Calculated properties

With PBEsol, we obtain for tetragonal YScCuAg (space group P4mm) a formation enthalpy of -0.28 eV/atom.

Calculations on rhombohedral Ba2InBiO6 (space group R-3) with MACE-MPA-0 (machine-learned potential) yield a formation enthalpy of -2.04 eV/atom.

With RPA@PBEsol, we obtain for tetragonal Ti2FeH2 (space group I4/mmm) (remark: doubtful: it includes the strain energy of another functional's geometry) a formation enthalpy of -0.37 eV/atom.

With r2SCAN, we obtain for hexagonal Zr3Ti3Si2P (space group P-62m) a formation enthalpy of -1.02 eV/atom.

Calculations on Rb3CdH5 (space group I4/mcm) with PBEsol yield a formation enthalpy of -0.19 eV/atom.

With LDA, we obtain for orthorhombic TiVCSi (space group Pmm2) (remark: doubtful: it includes the strain energy of another functional's geometry) a formation enthalpy of -0.30 eV/atom.

Calculations on orthorhombic Ga3AlAsP3 (space group Pmm2) with r2SCAN yield a formation enthalpy of -0.55 eV/atom.

With HSE06, we obtain for tetragonal CdZn4Se5 (space group I-4m2) a formation enthalpy of -0.84 eV/atom.

With MS0, we obtain for cubic Y2CuAu (space group Fm-3m) a formation enthalpy of -0.65 eV/atom.

With HSE06, we obtain for cubic Li2CuBi (space group F-43m) (remark: doubtful: it includes the strain energy of another functional's geometry) a formation enthalpy of -0.40 eV/atom.

With MACE-MPA-0 (machine-learned potential), we obtain for rhombohedral CoCuAl4 (space group R-3m) a formation enthalpy of -0.26 eV/atom.

Calculations on orthorhombic ScNiCu (space group Cmcm) with N12 yield a formation enthalpy of -0.33 eV/atom.

With PET-MAD-S 1.6+D3(BJ) (machine-learned potential), we obtain for rhombohedral Ba2AuAs (space group R-3m) a formation enthalpy of -1.11 eV/atom.

Calculations on hexagonal TaZnNi (space group P6_3/mmc) with HSE06 yield a formation enthalpy of -0.14 eV/atom.

Calculations on cubic Co4Ti3Fe (space group Im-3m) with optB88-vdW (remark: doubtful: it includes the strain energy of another functional's geometry) yield a formation enthalpy of -0.31 eV/atom.

With PET-OMAD-S (machine-learned potential), we obtain for orthorhombic TiNb2WN4 (space group Pmm2) a formation enthalpy of -1.22 eV/atom.

With LDA, we obtain for orthorhombic HfPtSi (space group Imm2) a formation enthalpy of -1.09 eV/atom.

With r2SCAN, we obtain for tetragonal WRh5Al4 (space group P4/mmm) a formation enthalpy of -0.94 eV/atom.

With PBEsol, we obtain for hexagonal NbMo2AlC2 (space group P6_3/mmc) a formation enthalpy of -0.37 eV/atom.

Calculations on tetragonal CdZn3S4 (space group P-4m2) with r2SCAN+D4 yield a formation enthalpy of -0.98 eV/atom.

Calculations on orthorhombic MoSbAs (space group Cmc2_1) with LDA yield a formation enthalpy of -0.01 eV/atom.

Calculations on MgCdZnS3 (space group R3m) with AM05 yield a formation enthalpy of -0.87 eV/atom.

Calculations on monoclinic Rb2NaTlI4 (space group P2/m) with r2SCAN yield a formation enthalpy of -1.52 eV/atom.

With HSE06, we obtain for Y5SbBi4 (space group Immm) a formation enthalpy of -1.20 eV/atom.

With HSE06, we obtain for orthorhombic SrMgZnAl2 (space group Imm2) (remark: doubtful: it includes the strain energy of another functional's geometry) a formation enthalpy of -0.22 eV/atom.

Calculations on rhombohedral Be2CdZn2Se5 (space group R3m) with r2SCAN yield a formation enthalpy of -0.79 eV/atom.

With rVV10, we obtain for trigonal InGa3Te3Se (space group P3m1) a formation enthalpy of -0.36 eV/atom.

Calculations on tetragonal Pt5Pd (space group P4/mmm) with r2SCAN yield a formation enthalpy of -0.02 eV/atom.

With vdW-DF-C09, we obtain for kesterite Cu2CdGeS4 a formation enthalpy of -0.56 eV/atom.

Calculations on SrAg2SnGe (space group Imm2) with PET-OMat-S (machine-learned potential) yield a formation enthalpy of -0.33 eV/atom.

Calculations on rhombohedral In4PAs2Sb (space group R3m) with PET-OMat-S (machine-learned potential) yield a formation enthalpy of -0.17 eV/atom.

With PBEsol, we obtain for monoclinic Pd3CuAg2O6 (space group P2/m) a formation enthalpy of -0.40 eV/atom.